Ge(111), with one H on each top Ge atom, etch step (*Ge)3GeF + H2O(g) → (*Ge)2GeF(OH) + *GeH (H2O breaking the Ge-Ge back bond), 1.25 nm² cell / r2SCAN+rVV10 / Ge-O distance at the transition state (a bond that the reaction forms) 1.90 Å / Ge-H distance at the transition state (a bond that the reaction forms) 1.73 Å / scissile O–H bond length in the transition structure 1.28 Å / scissile Ge–Ge bond length in the transition-state geometry 3.21 Å / lower limit for the imaginary reaction-coordinate frequency of the activated complex 910 cm^-1